First-principles data

Formula  Space group  Case  Method  Remark  Substitution energy [eV]
RhPdIn$_2$  No. 123  Sn$_\text{In}$, 1/16 substitution  LAK  doubtful: it includes the strain energy of another functional's geometry  0.59
Ba3W2O9  R-3c  Gd substituting for Ba, 1 in 6  BEEF-vdW  doubtful: it includes the strain energy of another functional's geometry  1.31
Ti$_4$CoCu$_3$  No. 99  Mo$_\text{Ti}$ (site 1 of 3), 1/16 substitution  BEEF-vdW  doubtful: it includes the strain energy of another functional's geometry  0.31
NbMo$_3$S$_3$Se$_5$  No. 8  Bi$_\text{Se}$ (site 3 of 5), 1/10 substitution  HSE06+D3(BJ)  -  2.17